Formula, Symmetry, Case, Functional, Remark, Result
Sn2CuAu, "P3m1, trigonal", -, DFT (PBEsol), -, density of states within about 0.4 eV of the Fermi level 0.338 states/eV per atom
ordered Hf0.5Ti0.5N, "C2, monoclinic", -, DFT (PBE), -, density of states within about 0.4 eV of the Fermi level 0.384 states/eV per atom
NbTi5N6, "C2/m, monoclinic", "neutral antisite niobium on the titanium sublattice (site 1 of 3), 36-atom cell", r2SCAN meta-GGA, -, density of states within about 0.4 eV of the Fermi level 0.409 states/eV per atom
Hf6CN5, "P2/m, monoclinic", -, revTPSS, -, density of states within about 0.4 eV of the Fermi level 0.271 states/eV per atom
CoTiZrSi2, "I-4m2, tetragonal", -, DFT (PBE), -, density of states within about 0.4 eV of the Fermi level 0.823 states/eV per atom; spin polarisation near the Fermi level 23.81 %; largest spin moment on one atom 0.688 μB
ordered Si2.5Ge1.5C, "Cm, monoclinic", "substitutional boron impurity at the carbon site (site 1 of 2), 1 in 6", GFN1-xTB (tight binding), -, density of states within about 0.4 eV of the Fermi level 0.136 states/eV per atom
Pd, Fm-3m, -, DFT (PBE), doubtful, density of states within about 0.4 eV of the Fermi level 1.607 states/eV per atom
V2Nb2Ta2ZrHfC8, "R3m, rhombohedral", -, r2SCAN meta-GGA, -, density of states within about 0.4 eV of the Fermi level 0.355 states/eV per atom
InLiO, Cmmm, "Pb substituting for In, under -0.8% of biaxial strain in the (110) plane (on the ordered crystal's own axes), 1 in 8", DFT (PBEsol), -, density of states within about 0.4 eV of the Fermi level 0.150 states/eV per atom
Pd2LaSb2, "P4/nmm, tetragonal", "neutral missing antimony atom (4-fold site), 30-atom cell", r2SCAN meta-GGA, -, density of states within about 0.4 eV of the Fermi level 0.414 states/eV per atom
Co2IrTa, "P4/mmm, tetragonal", "substitutional palladium impurity at the iridium site, 1 in 8", DFT (PBEsol), -, density of states within about 0.4 eV of the Fermi level 0.916 states/eV per atom
Sr2RuNbO6, I4/m, -, MS2, -, density of states within about 0.4 eV of the Fermi level 0.256 states/eV per atom; spin polarisation near the Fermi level -75.47 %; largest spin moment on one atom 0.785 μB
Co21Fe2B6, "Fm-3m, cubic", "neutral boron self-interstitial, 29-atom cell", r2SCAN meta-GGA, -, density of states within about 0.4 eV of the Fermi level 0.838 states/eV per atom; spin polarisation near the Fermi level -54.63 %; net spin moment of the cell 33.88 μB; largest spin moment on one atom 3.146 μB
Sn3Ag5Pd4, "P3m1, trigonal", -, DFT (PBEsol), -, density of states within about 0.4 eV of the Fermi level 0.362 states/eV per atom
WNbSe3Te, "P3m1, trigonal", "substitutional antimony impurity at the selenium site (site 2 of 3), 1 in 12", optB88-vdW, "doubtful: the average over energy may be far from the value at the Fermi level itself, and can even change the other way", density of states within about 0.4 eV of the Fermi level 0.457 states/eV per atom
TiNbRu4Al2, R-3m, "Hf substituting for Nb, 1 in 4", PW91, doubtful, density of states within about 0.4 eV of the Fermi level 0.543 states/eV per atom